Crystal, Case, Functional, Remark, Result
"initially bare Al(100), after adsorbing 0.8 I per nm²", 1.27 nm² cell, r²SCAN+rVV10, from a provisional projection, "mean ICOHP of the intact Al–Al back bonds before modification, for surface Al bonded to 1 I of the added atoms -2.06 eV; mean ICOHP per intact Al–Al back bond in the modified surface, surface Al carrying 1 added I -1.87 eV"
"AlN(0001) with every outermost Al singly capped (OH:H₂O = 3:1), after adsorptive uptake of 4.0 HF nm⁻²", cell area 1.00 nm², r²SCAN+rVV10, "a rebuilt layer, which a real surface needn't reach; from a provisional projection; the polar slab has an unscreened field; the starting surface has a lower form", "back-bond strength as mean ICOHP before modification, N–Al bonds that stay intact at surface N bonding to 1 added H -5.71 eV; ICOHP_avg,after of retained N–Al back bonds for surface N coordinated by 1 added H -5.58 eV"